At the B3LYP-D4/C-PCM with no outer waters level, aqueous [Zr(C8H4O4)(OH)2(H2O)3] (capped octahedral, singlet, ligand bound by 2 carboxyl O; ligand, in any protonation state: phthalate) shows a shortest Zr–ligand bond distance among the carboxyl O donors of 2.141 Å, a longest Zr–O coordination bond length to a carboxyl donor atom of 2.207 Å, a d(Zr–OH) of 2.007 Å and a Zr–OH2 bond length of 2.333 Å.